{"compound": "SnSi6C", "space_group": "P3m1", "method": "hybrid DFT (HSE06)", "remark": "without LO-TO splitting", "highest-frequency Γ mode without LO–TO splitting [1/cm]": 624}
{"compound": "BaMnWO6", "space_group": "P312", "method": "DFT-PBEsol", "net magnetization [μ_B/atom]": 0.33}